DFT results

Ta2Nb3Fe [Cm]
functional: HSE06
volume: 17.2 Å³ per atom

TiCo2P2(11-20) surface [P-3m1], film thickness 7.2 Å
functional: PBEsol
specific surface energy: 2.18 J/m^2

ZrTi4Co [P4/mmm]
functional: MACE-MPA-0 (machine-learned potential)
heat of formation: -0.12 eV per atom

BaRh3Ge2 [P6/mmm], La replacing Ba (La_Ba), sublattice concentration 1/6
functional: HSE06
density of states within about 0.4 eV of the Fermi energy: 0.261 states/eV per atom

AlCl3 [R-3], 2D form, 1L
functional: rVV10
conduction band minimum below the vacuum level: 2.66 eV

BaCu2Si [C2/m]
functional: SevenNet-l3i5 (machine-learned potential)
G_H: 22.84 GPa
aggregate Young's modulus Y (VRH): 60.70 GPa
elastic modulus C11: 131.5 GPa
elastic modulus C12: 48.43 GPa
elastic modulus C13: 30.47 GPa
elastic modulus C33: 75.97 GPa

ordered Sr4.5Ca0.5Si3 [C2/m], Ba replacing Sr (Ba_Sr) (4-fold site), sublattice concentration 1/18
functional: r²SCAN+SOC
ΔE_sub: 0.29 eV

Sr2Ag2In [C2/c]
functional: r2SCAN
density of states within about 0.2 eV of the Fermi energy: 0.598 states/eV per atom